Computed values

Compound  Space group  System  Method  Result
GaAlNP  R3m  -  r2SCAN  lowest optical phonon at the zone centre (negative if imaginary) 127.5 cm⁻¹
LaPt2Al2  P4/mmm  on the lattice of LaPt2Zn2  r2SCAN  lowest optical phonon at the zone centre (negative if imaginary) 90.57 cm⁻¹; resistivity from phonons at 300 K (in the basal plane) 17.69 μΩ cm; resistivity from phonons at 300 K (along c) 61.59 μΩ cm; electron-phonon coupling constant λ 0.709; electrons' mean free path at 300 K 4.763 nm
K₆O₂S  No. 162  -  SevenNet-l3i5 (machine-learned potential)  lowest optical phonon at the zone centre (negative if imaginary) 67.65 cm⁻¹
ordered In₀.₅Al₀.₅P₀.₇₅As₀.₂₅  No. 115  under uniaxial strain of +3% in the [110] direction  PET-MAD-S 1.6 (machine-learned potential)  lowest optical phonon at the zone centre (negative if imaginary) 54.22 cm⁻¹
strontium gallium oxide Sr₃GaO  No. 221  -  MACE-MPA-0 (machine-learned potential)  lowest optical phonon at the zone centre (negative if imaginary) 62.61 cm⁻¹
titanium tin selenide TiSn₂Se₆  No. 12  same cell size and shape as HfSn₂Se₆  r2SCAN+D3(BJ)  lowest optical phonon at the zone centre (negative if imaginary) -108.3 cm⁻¹
L12 TiPt3  Pm-3m  -  EAM (force field)  lowest optical phonon at the zone centre (negative if imaginary) 92.19 cm⁻¹
wurtzite InN  No. 186  -  vdW-DF3-opt1  lowest optical phonon at the zone centre (negative if imaginary) 83.86 cm⁻¹